First-principles data

Calculations on LiHg2CdF8 [P-1] with r2SCAN meta-GGA yield a net magnetic moment of 0.08 μB per atom.

Calculations on Cs2Au2SeS [Amm2] with r2SCAN+rVV10 yield a hole mass (along a) of 0.59 m_e, a hole mass (along b) of 1.0 m_e and a hole mass (along c) of 3.9 m_e.